{"compound": "Zr5Zn", "space_group": "P4/mmm", "method": "MACE-MPA-0 (machine-learned potential)", "C44 [GPa]": 53.68, "polycrystalline Poisson's ratio ν (Hill average)": 0.372, "speed of sound (longitudinal, polycrystalline) [km/s]": 4.345, "v_t (polycrystal) [km/s]": 1.960, "Debye temperature from elastic constants [K]": 235.6}
{"compound": "ScRhIn5", "space_group": "P4/mmm", "method": "MACE-MPA-0 (machine-learned potential)", "cell volume per atom [Å3/atom]": 22.6}